Calculated properties

## chalcopyrite-type LiPN2, at a temperature of 600 K
r²SCAN results
cubic-to-harmonic force ratio in percent at classical thermal displacements: 18
percentage of the inverse lifetime of heat-carrying phonons due to four-phonon collisions: 9
coherences' conductivity κ_C as a percentage of total lattice thermal conductivity: 3

## Sr2Ca2P2O [I4/mmm], at a temperature of 600 K
r²SCAN results
cubic-to-harmonic force ratio in percent at classical thermal displacements: 21
percentage of the inverse lifetime of heat-carrying phonons due to four-phonon collisions: 15
coherences' conductivity κ_C as a percentage of total lattice thermal conductivity: 13

## KYS2 [R-3m], at 600 K
r²SCAN+rVV10 results
cubic-to-harmonic force ratio in percent at classical thermal displacements: 27
percentage of the inverse lifetime of heat-carrying phonons due to four-phonon collisions: 14
coherences' conductivity κ_C as a percentage of total lattice thermal conductivity: 5

## YCrTeO6 [P-31c], at 300 K
r²SCAN+U results
cubic-to-harmonic force ratio in percent at classical thermal displacements: 13
percentage of the inverse lifetime of heat-carrying phonons due to four-phonon collisions: 3
coherences' conductivity κ_C as a percentage of total lattice thermal conductivity: 2

## CsCeCdSe3 [Cmcm], at a temperature of 300 K
r²SCAN+rVV10 results
cubic-to-harmonic force ratio in percent at classical thermal displacements: 22
percentage of the inverse lifetime of heat-carrying phonons due to four-phonon collisions: 16
coherences' conductivity κ_C as a percentage of total lattice thermal conductivity: 7

## TiMnIrSn [F-43m], at 300 K
r²SCAN results
cubic-to-harmonic force ratio in percent at classical thermal displacements: 19
percentage of the inverse lifetime of heat-carrying phonons due to four-phonon collisions: 8
coherences' conductivity κ_C as a percentage of total lattice thermal conductivity: 9

## SrNb2O6 [C2/m], at a temperature of 600 K
r²SCAN results
cubic-to-harmonic force ratio in percent at classical thermal displacements: 21
percentage of the inverse lifetime of heat-carrying phonons due to four-phonon collisions: 12
coherences' conductivity κ_C as a percentage of total lattice thermal conductivity: 14

## BaPdMoO6 [P312], at a temperature of 300 K
r²SCAN results
cubic-to-harmonic force ratio in percent at classical thermal displacements: 16
percentage of the inverse lifetime of heat-carrying phonons due to four-phonon collisions: 8
coherences' conductivity κ_C as a percentage of total lattice thermal conductivity: 8

## CsBiNb2O7 [Pmc2_1], at a temperature of 300 K
r²SCAN results
cubic-to-harmonic force ratio in percent at classical thermal displacements: 15
percentage of the inverse lifetime of heat-carrying phonons due to four-phonon collisions: 13
coherences' conductivity κ_C as a percentage of total lattice thermal conductivity: 20

## HgZn3S4 [P-43m], at a temperature of 300 K
r²SCAN results
cubic-to-harmonic force ratio in percent at classical thermal displacements: 22
percentage of the inverse lifetime of heat-carrying phonons due to four-phonon collisions: 26
coherences' conductivity κ_C as a percentage of total lattice thermal conductivity: 4

## AlCr5Se8 [F-43m], at a temperature of 600 K
r²SCAN results
cubic-to-harmonic force ratio in percent at classical thermal displacements: 25
percentage of the inverse lifetime of heat-carrying phonons due to four-phonon collisions: 9
coherences' conductivity κ_C as a percentage of total lattice thermal conductivity: 4

## BaSrSi [Pnma], at 300 K
r²SCAN results
cubic-to-harmonic force ratio in percent at classical thermal displacements: 19
percentage of the inverse lifetime of heat-carrying phonons due to four-phonon collisions: 14
coherences' conductivity κ_C as a percentage of total lattice thermal conductivity: 8